First-principles data

Q: What does r2SCAN give for F on O's site in amorphous Ga-Zn oxide (Ga:Zn = 5:1) (remark: a learned potential made the glass; not checked against measurements; the sites that gave a value needn't be typical)?
A: The width (standard deviation) of the distribution over sites of V_O filling energies (from half a molecule of F2, charge going from 0 to +1, EF = E_CBM) is 0.57 eV and the width (standard deviation) of the distribution over sites of V_O filling energies (from half a molecule of F2, charge going from +2 to +1, EF = E_CBM) is 0.39 eV.

Q: What does HSE06 give for Cl_O in amorphous In-Ga-Zn-O (In:Ga:Zn = 1:4:1) (remark: a learned potential made the glass; not checked against measurements; the sites that gave a value needn't be typical)?
A: The width (standard deviation) of the distribution over sites of V_O filling energies (from half a molecule of Cl2, charge going from 0 to +1, EF = E_CBM) is 0.56 eV and the width (standard deviation) of the distribution over sites of V_O filling energies (from half a molecule of Cl2, charge going from +2 to +1, EF = E_CBM) is 0.69 eV.